DFT-r2SCAN gives YRh2As2 [P4/nmm] a unit-cell edge length a of 4.212 angstrom, a c lattice constant of 9.934 angstrom, a density ρ of 8.379 g/cc, an average nearest-neighbor distance of 2.579 angstrom and a minimum interatomic distance of 2.381 angstrom.
DFT-r2SCAN predicts that LiLuPdGe [F-43m] has a unit-cell edge length a of 6.398 angstrom.